| compound | space group | system | method | remark | formation energy [eV] |
|---|---|---|---|---|---|
| In7GaAsSb7 | P1 | neutral In vacancy (site 5 of 7), 48-atom cell, from the pure elements | AM05 | doubtful: it includes the strain energy of another functional's geometry | 2.78 |
| Ti3AuN | Pm-3m | neutral Au vacancy, 35-atom cell, from the pure elements | MACE-MPA-0 (machine-learned potential) | - | 3.18 |